Computed values

With hybrid DFT (HSE06), we obtain for Al4HfZr2C6 (space group R-3m) (remark: doubtful: it includes the strain energy of another functional's geometry) a formation energy from the elements of -0.58 eV per atom. Calculations on In3Al2As3Sb2 (space group Imm2) with mBEEF (remark: doubtful: it includes the strain energy of another functional's geometry) yield a formation energy from the elements of -0.33 eV per atom. Calculations on BaAgInP2 (space group C2/m) with MS-B86bl (remark: doubtful: it includes the strain energy of another functional's geometry) yield a formation energy from the elements of -0.48 eV per atom. With DFT (r2SCAN), we obtain for La2Pd2Te (space group P4/mbm) (remark: doubtful: it includes the strain energy of another functional's geometry) a formation energy from the elements of -1.14 eV per atom. With DFT (r2SCAN), we obtain for Pd7Sn8 (space group P2/m) a formation energy from the elements of -0.44 eV per atom. Calculations on La2Zn6SiGe (space group Amm2) with N12 yield a formation energy from the elements of -0.51 eV per atom. Calculations on Hg2ZnTe3 (space group I-4m2) with PET-MAD-S 1.6 (machine-learned potential) yield a formation energy from the elements of -0.33 eV per atom. Calculations on ZrTa5Ru8Ga2 (space group P2/m) with hybrid DFT (HSE06) (remark: doubtful: it includes the strain energy of another functional's geometry) yield a formation energy from the elements of -0.67 eV per atom. With DFT (LDA), we obtain for Cu2Ag4ZnO8 (space group I4/mmm) (remark: doubtful: it includes the strain energy of another functional's geometry) a formation energy from the elements of -0.64 eV per atom. Calculations on RbFeS2 (space group C2/c) with DFT (PBEsol) yield a formation energy from the elements of -0.79 eV per atom. With WC, we obtain for PtAgO2 (space group P2/m) (remark: doubtful: it includes the strain energy of another functional's geometry) a formation energy from the elements of -0.34 eV per atom. With DFT (r2SCAN), we obtain for Cd3Mg3Se5Te (space group Cm) a formation energy from the elements of -1.05 eV per atom. Calculations on Sc2Pt4SiGe (space group Amm2) with hybrid DFT (HSE06) yield a formation energy from the elements of -1.24 eV per atom. With WC, we obtain for Ca2MgCu4 (space group I4/mcm) (remark: doubtful: it includes the strain energy of another functional's geometry) a formation energy from the elements of -0.02 eV per atom. Calculations on RbCd4P2As (space group R-3m) with hybrid DFT (HSE06) (remark: doubtful: it includes the strain energy of another functional's geometry) yield a formation energy from the elements of -0.27 eV per atom. With DFT (LDA), we obtain for AgHg2GaS4 (space group I-42m) (remark: doubtful: it includes the strain energy of another functional's geometry) a formation energy from the elements of -0.41 eV per atom. With hybrid DFT (HSE06), we obtain for RbSeS2 (space group P1) (remark: doubtful: it includes the strain energy of another functional's geometry) a formation energy from the elements of -0.49 eV per atom. Calculations on Nb6Cu7 (space group R-3m) with hybrid DFT (HSE06) (remark: doubtful: it includes the strain energy of another functional's geometry) yield a formation energy from the elements of 0.12 eV per atom. With optB86b-vdW, we obtain for a two-dimensional crystal of Mo2S2SeTe (space group C2/m) (1-layer slab) (remark: doubtful: it includes the strain energy of another functional's geometry) a formation energy from the elements of -0.67 eV per atom. Calculations on Mn2Pd12BiSb (space group I4/mmm) with PET-OMat-S (machine-learned potential) yield a formation energy from the elements of -0.29 eV per atom. Calculations on YPd2Si (space group Pnma) with DFT (PBEsol) yield a formation energy from the elements of -1.03 eV per atom. Calculations on LaSbO4 (space group C2/c) with DFT (r2SCAN) yield a formation energy from the elements of -2.54 eV per atom. Calculations on Ba4Au3 (space group R-3m) with r²SCAN+rVV10 yield a formation energy from the elements of -0.65 eV per atom. Calculations on Cd2HfSnO6 (space group P2_1/c) with TPSS (remark: doubtful: it includes the strain energy of another functional's geometry) yield a formation energy from the elements of -2.05 eV per atom.